DFT results

| Compound | Space group | Theory | Net magnetic moment [μB per atom] |
|---|---|---|---|
| C2LaMnNi | I-4m2 | r2SCAN | 0.0 |